{"formula": "Pd₆ZnPb", "sg": "No. 123", "case": "Al_Pb center, substituted fraction x = 1/4", "xc": "DFT (LDA)", "remark": "doubtful: it includes the strain energy of another functional's geometry", "substitution energy [eV]": -1.65}
{"formula": "ordered Zn₀.₂₅Cd₀.₇₅Se₀.₅Te₀.₅", "sg": "No. 156", "case": "Al_Cd center (next to 4 Te), substituted fraction x = 1/12", "xc": "PET-MAD-S 1.6+D3(BJ) (machine-learned potential)", "substitution energy [eV]": -0.07}
{"formula": "Ta₂NbC₃", "sg": "No. 164", "case": "N_C center (next to 3 Nb and 3 Ta), substituted fraction x = 1/12", "xc": "DFT-PBEsol", "substitution energy [eV]": -1.16}
{"formula": "ordered AlAs₀.₇₅Sb₀.₂₅", "sg": "No. 25", "case": "Te_Sb center, substituted fraction x = 1/4", "xc": "DFT-PBEsol", "substitution energy [eV]": 0.31}
{"formula": "ordered Ga₀.₅Al₀.₅As₀.₅Sb₀.₅", "sg": "No. 160", "case": "Pb_Al center, substituted fraction x = 1/7", "xc": "DFT (r2SCAN)", "substitution energy [eV]": 1.47}
{"formula": "ordered Sc₀.₅In₀.₂₅Al₀.₂₅N", "sg": "No. 10", "case": "Mn_Sc center (site 1 of 2), (001) biaxial strain ε_∥ = -0.5% (ordered-cell indexing), 1 of 8 sublattice sites", "xc": "MACE-MPA-0 (machine-learned potential)", "substitution energy [eV]": 3.30}
{"formula": "CdB₄Sn", "sg": "No. 47", "case": "Al_Cd center, substituted fraction x = 1/4", "xc": "optB88-vdW", "remark": "doubtful: it includes the strain energy of another functional's geometry", "substitution energy [eV]": -0.42}
{"formula": "double perovskite Ba2ScNbO6", "sg": "Fm-3m", "case": "Sr substituting for Sc, 1 in 4", "xc": "DFT (r2SCAN)", "remark": "doubtful: it includes the strain energy of another functional's geometry", "substitution energy [eV]": 6.24}
{"formula": "GeSb₂Te₄", "sg": "No. 166", "case": "Au_Ge center, substituted fraction x = 1/4", "xc": "DFT-PBEsol", "remark": "doubtful", "substitution energy [eV]": -0.17}
{"formula": "Hf₂ZrS₆", "case": "P_S center (next to 3 Hf) in a sheet, substituted fraction x = 1/18", "xc": "PET-OMat-S (machine-learned potential)", "substitution energy [eV]": 2.56}
{"formula": "ordered In₀.₆Al₀.₄P₀.₈As₀.₂", "sg": "No. 8", "case": "Hg_In center (site 2 of 3), substituted fraction x = 1/9", "xc": "DFT-PBE", "remark": "doubtful: it includes the strain energy of another functional's geometry", "substitution energy [eV]": 1.45}
{"formula": "bixbyite Ga₂O₃", "case": "F_O center, substituted fraction x = 1/24", "xc": "DFT-PBE", "remark": "doubtful", "substitution energy [eV]": 0.45}
{"formula": "TiP-type HfP", "sg": "P63/mmc", "case": "S substituting for P (site 2 of 2), 1 in 16", "xc": "DFT (r2SCAN)", "substitution energy [eV]": 0.01}
{"formula": "S", "sg": "No. 154", "case": "Sb_S center, substituted fraction x = 1/27", "xc": "DFT-PBEsol", "remark": "doubtful: it includes the strain energy of another functional's geometry", "substitution energy [eV]": 0.68}
{"formula": "In₃P₂As", "sg": "No. 156", "case": "Ru_In center (next to 1 As and 3 P), substituted fraction x = 1/12", "xc": "SCAN", "remark": "doubtful: it includes the strain energy of another functional's geometry", "substitution energy [eV]": 1.78}
{"formula": "In₃Ga₃P₂As₄", "sg": "No. 3", "case": "Si_P center, substituted fraction x = 1/4", "xc": "SCAN", "remark": "doubtful: it includes the strain energy of another functional's geometry", "substitution energy [eV]": 1.66}
{"formula": "TiPtSe₂Te₂", "sg": "No. 164", "case": "Rh_Pt center, substituted fraction x = 1/4", "xc": "rev-vdW-DF2", "substitution energy [eV]": -0.17}
{"formula": "Al₃NPAs", "sg": "No. 156", "case": "Te_P center, substituted fraction x = 1/4", "xc": "LAK", "remark": "doubtful: it includes the strain energy of another functional's geometry", "substitution energy [eV]": 2.11}
{"formula": "ordered Ga₀.₆Al₀.₄N", "sg": "No. 8", "case": "Si_Al center (site 1 of 2), substituted fraction x = 1/6", "xc": "DFT-PBE", "remark": "doubtful: it includes the strain energy of another functional's geometry", "substitution energy [eV]": 2.17}
{"formula": "K₃BiO₃", "sg": "No. 198", "case": "As_Bi center, substituted fraction x = 1/4", "xc": "MACE-MPA-0 (machine-learned potential)", "substitution energy [eV]": -1.21}
{"formula": "ordered Sn₀.₅Si₀.₅O₂", "sg": "No. 4", "case": "P_O center (site 1 of 4), substituted fraction x = 1/16", "xc": "RPBE", "remark": "doubtful: it includes the strain energy of another functional's geometry", "substitution energy [eV]": 4.31}
{"formula": "ordered Al₀.₇₅Ga₀.₂₅Sb₀.₅As₀.₅", "sg": "No. 42", "case": "Ge_Ga center, substituted fraction x = 1/4", "xc": "DFT-PBEsol", "remark": "doubtful: it includes the strain energy of another functional's geometry", "substitution energy [eV]": 1.03}
{"formula": "ScAlCl₆", "sg": "No. 148", "case": "Hg_Al center, substituted fraction x = 1/4", "xc": "DFT-PBEsol", "remark": "doubtful: it includes the strain energy of another functional's geometry", "substitution energy [eV]": 5.00}
{"formula": "HfCl₄", "sg": "No. 2", "case": "Se_Cl center (2-fold site), substituted fraction x = 1/24", "xc": "PBE+D3(BJ)", "substitution energy [eV]": 2.78}